First-principles data

With rev-vdW-DF2, we obtain for Se$_2$TeTi$_3$ in C2/m (remark: doubtful: it relaxed to a cell whose proportions differ from the given one's by over 8%) a formation enthalpy of -0.98 eV/atom. Calculations on a Pd atom occupying a Hf lattice site (PdHf) in scheelite GeHfO$_4$ (substitution level 1/8) with DFT (LDA) (remark: doubtful: it includes the strain energy of another functional's geometry) yield a substitution energy E$_{sub}$ of 12.19 eV. Calculations on AsBaSbZn$_2$(100) surface in P4/nmm (film 9.7 angstroms in thickness) with PET-OMAD-S (machine-learned potential) yield a surface energy of 0.48 J m-2. With PET-OMAD-S (machine-learned potential), we obtain for C49 Si$_2$Zr(100) surface (film 3.7 angstroms in thickness) a surface energy of 2.02 J m-2. With r2SCAN+SOC, we obtain for MoPdSe$_6$Zr in Cm a density of states within about 0.4 eV of the Fermi energy of 0.262 states/eV per atom. Experiment gives undoped MgO3Ti (geikielite, R-3) a band gap of 3.7 eV. With DD-r2SCANH, we obtain for a Te atom occupying a Mg lattice site (TeMg) in LiNbO3-type MgO$_3$Ti (substitution level 1/8) a theoretical largest gap near E$_F$ of 2.358 eV, a theoretical HOMO-LUMO gap of 0.559 eV, a M$_{tot}$ per cell of 2 Bohr magnetons and a maximum site-projected spin moment of 0.450 Bohr magnetons. With N12-SX, we obtain for Br$_3$K(001) surface in P$\bar{1}$ (film 7.0 angstroms in thickness) an IP of 6.79 eV. Calculations on Ge$_2$STe$_3$ in C2 with MACE-MPA-0 (machine-learned potential) (remark: doubtful: it relaxed to a cell whose proportions differ from the given one's by over 8%) yield a volume of 33.1 Å³/atom. With DFT (PBEsol), we obtain for a neutral Al-site vacancy (VAl) in Ag$_2$Al$_3$Sr in P6/mmm (periodic cell with 36 atoms) a density of states within about 0.4 eV of the Fermi energy of 0.335 states/eV per atom. Calculations on Ag$_3$F$_4$LiSr$_4$Te$_4$ in I$\bar{4}$2m with hybrid DFT (HSE06) yield a theoretical VBM–CBM gap of 2.52 eV. With hybrid DFT (HSE06), we obtain for CuMg$_4$Se$_5$ in Immm (remark: doubtful: it includes the strain energy of another functional's geometry) a formation enthalpy of -1.08 eV/atom. With r2SCAN+D3(BJ)-ATM, we obtain for a neutral C-site vacancy (VC) in CGaTi$_3$ in Cmmm (periodic cell with 30 atoms) a density of states within about 0.4 eV of the Fermi energy of 0.742 states/eV per atom. Calculations on CuLaRhY(110) surface in F$\bar{4}$3m (film 4.9 angstroms in thickness) with DFT (PBEsol) yield a WF of 2.71 eV. With DFT (PBEsol), we obtain for a neutral Si vacancy (5-fold site) in Pt2GeSi2 in P-1 (30-atom cell) a density of states within about 0.4 eV of the Fermi energy of 0.329 states/eV per atom. Calculations on AuPt in P4/mmm with WC yield a density of states within about 0.4 eV of the Fermi energy of 0.986 states/eV per atom. With DFT (r2SCAN), we obtain for a neutral Sn-site vacancy (VSn) in CdRb$_2$Sn in Cmcm (periodic cell with 32 atoms) (remark: doubtful: the moment doesn't fit the electron count, so bands are partly filled on this k-mesh) a M$_{tot}$ per cell of 0.754 Bohr magnetons and a maximum site-projected spin moment of 0.042 Bohr magnetons.